SrSiP<sub>2</sub> (#122) / r2SCAN+rVV10 / density 3.25 g/cm3 / cohesive energy 4.30 eV/atom
CaZr<sub>2</sub>N<sub>3</sub> (#71) / r2SCAN / density 5.78 g/cm3 / cohesive energy 6.44 eV/atom / DOS at E<sub>F</sub> 0.21 per eV per atom